[PBE+SOC] molybdenum(IV) selenide (MoSe2), two-dimensional crystal, in the unit cell of MoS2: directional harmonic mean hole mass ⟨1/mh*⟩⁻¹ = 0.755 mₑ
[rev-vdW-DF2] Mg5Ge3O8 (space group Cm), at p = 1 GPa: directional harmonic mean hole mass ⟨1/mh*⟩⁻¹ = 5.496 mₑ
[DFT (PBE)] monoclinic aluminum orthoniobate, +3% isotropic strain within the (100) plane (remark: doubtful): directional harmonic mean hole mass ⟨1/mh*⟩⁻¹ = 3.498 mₑ
[DFT (r2SCAN)] ordered W0.5Mo0.5S1.5Se0.5, two-dimensional crystal (remark: doubtful): directional harmonic mean hole mass ⟨1/mh*⟩⁻¹ = 2.663 mₑ
[r2SCAN+D3(BJ)] BrF3 (space group Cmc21), +1% biaxial strain in the (001) plane: directional harmonic mean hole mass ⟨1/mh*⟩⁻¹ = 2.121 mₑ
[DFT (LDA)] ordered Sn0.5Ge0.5TiO4 (space group P3), at p = 3 GPa: directional harmonic mean hole mass ⟨1/mh*⟩⁻¹ = 2.776 mₑ
[DFT (PBE)] AgCd2InS4 (space group Pmn21): directional harmonic mean hole mass ⟨1/mh*⟩⁻¹ = 0.318 mₑ
[DFT (PBE)] AgNaClBr (space group P3m1) (remark: doubtful): directional harmonic mean hole mass ⟨1/mh*⟩⁻¹ = 1.085 mₑ
[DFT (PBE)] ordered Hf0.5Zr0.5O2 (space group Pc), +1.5% isotropic strain within the (010) plane: directional harmonic mean hole mass ⟨1/mh*⟩⁻¹ = 1.855 mₑ, strain-induced change in total energy = 6.628 meV atom⁻¹, ⟨σ∥⟩ (tension positive) = 6.402 GPa
[GLLB-SC] ordered Ba0.5Sr0.5HfO3 (space group P4/mmm) (remark: doubtful): directional harmonic mean hole mass ⟨1/mh*⟩⁻¹ = 1.511 mₑ
[DFT (r2SCAN)] ZnAl2O4 spinel (space group Fd-3m), +1.2% biaxial strain in the (001) plane (remark: doubtful): directional harmonic mean hole mass ⟨1/mh*⟩⁻¹ = 0.943 mₑ
[DFT (LDA)] Cd2InVO6 (space group C2/m) (remark: doubtful): directional harmonic mean hole mass ⟨1/mh*⟩⁻¹ = 1.904 mₑ
[GFN1-xTB (tight binding)] ordered Mo0.5W0.5S0.5Se1.5 (space group P3m1), uniaxially strained by +3% along [0001], zero transverse strain (remark: doubtful: it relaxed to a cell whose proportions differ from the given one's by over 8%): directional harmonic mean hole mass ⟨1/mh*⟩⁻¹ = 1.115 mₑ, strain-induced change in total energy = 3.664 meV atom⁻¹, σ (uniaxial, tension positive) = 1.896 GPa
[DFT (LDA)] trisodium orthovanadate (Na3VO4) (space group I-42m) (remark: doubtful): directional harmonic mean hole mass ⟨1/mh*⟩⁻¹ = 6.088 mₑ
[rev-vdW-DF2] Ge4SSeTe2 (space group Pm): directional harmonic mean hole mass ⟨1/mh*⟩⁻¹ = 0.197 mₑ
[GLLB-SC] InAlO3 (space group R3), +0.75% isotropic strain within the (0001) plane (remark: doubtful): directional harmonic mean hole mass ⟨1/mh*⟩⁻¹ = 2.777 mₑ
[DFT (r2SCAN)] ScInAlN3 (space group Imm2): directional harmonic mean hole mass ⟨1/mh*⟩⁻¹ = 0.556 mₑ
[mBJ] ordered Ga0.5Al0.5As0.25Sb0.75 (space group R3m), uniaxially strained by -2.25% along [0001], zero transverse strain: directional harmonic mean hole mass ⟨1/mh*⟩⁻¹ = 0.182 mₑ
[DFT (r2SCAN)] LiGaSiO4 (space group C2/m), at p = 4 GPa (remark: doubtful): directional harmonic mean hole mass ⟨1/mh*⟩⁻¹ = 1.725 mₑ
[rVV10] PbSnO2 (space group Cmc21), at p = 4.5 GPa (remark: doubtful): directional harmonic mean hole mass ⟨1/mh*⟩⁻¹ = 2.133 mₑ
[GFN1-xTB (tight binding)] PtSe2, sheet, -0.5% uniaxial strain in its plane, at right angles to a shortest lattice vector: directional harmonic mean hole mass ⟨1/mh*⟩⁻¹ = 1.977 mₑ, strain-induced change in total energy = 0.144 meV atom⁻¹, uniaxial membrane stress (negative in compression) = -0.232 N/m
[DFT (r2SCAN)] LaPbAlTiO6 (space group P42/mmc), -2% isotropic strain within the (001) plane: directional harmonic mean hole mass ⟨1/mh*⟩⁻¹ = 0.759 mₑ, strain-induced change in total energy = 11.26 meV atom⁻¹, ⟨σ∥⟩ (tension positive) = -7.821 GPa
[revPBE+D3(BJ)] Sb2SSeTe (space group R3m) (remark: doubtful): directional harmonic mean hole mass ⟨1/mh*⟩⁻¹ = 0.205 mₑ
[DFT (PBEsol)] Sn2TiGeS4Se4 (space group C2), in the unit cell of Sn2SiGeS4Se4: directional harmonic mean hole mass ⟨1/mh*⟩⁻¹ = 0.636 mₑ
[DFT (LDA)] spinel Sn3N4 (space group Fd-3m), at 9 GPa (remark: doubtful): directional harmonic mean hole mass ⟨1/mh*⟩⁻¹ = 0.807 mₑ
[PBE+D3(BJ)] Mo2Se3Te (space group P3m1), +0.5% uniaxial strain along [11-20]: directional harmonic mean hole mass ⟨1/mh*⟩⁻¹ = 1.133 mₑ, strain-induced change in total energy = 0.223 meV atom⁻¹, σ (uniaxial, tension positive) = 0.794 GPa
[RPBE] MgSnP2 (space group I-42d): directional harmonic mean hole mass ⟨1/mh*⟩⁻¹ = 0.272 mₑ
[DFT (LDA)] SnZnO2 (space group P4mm) (remark: doubtful): directional harmonic mean hole mass ⟨1/mh*⟩⁻¹ = 1.080 mₑ
[PBE+D3(BJ)] CdZnCl4 (space group C2/m) (remark: doubtful): directional harmonic mean hole mass ⟨1/mh*⟩⁻¹ = 1.404 mₑ
[DFT (r2SCAN)] SnWO5 (space group Pmc21), uniaxially strained by +2% along [001], zero transverse strain: directional harmonic mean hole mass ⟨1/mh*⟩⁻¹ = 5.073 mₑ, strain-induced change in total energy = 0.715 meV atom⁻¹, σ (uniaxial, tension positive) = 0.699 GPa
[DFT (PBE)] ordered Hf0.25Zr0.5Ti0.25O2 (space group Pmm2) (remark: doubtful): directional harmonic mean hole mass ⟨1/mh*⟩⁻¹ = 1.245 mₑ
[DFT (PBEsol)] gallium monotelluride (GaTe), two-dimensional crystal (remark: doubtful): directional harmonic mean hole mass ⟨1/mh*⟩⁻¹ = 2.166 mₑ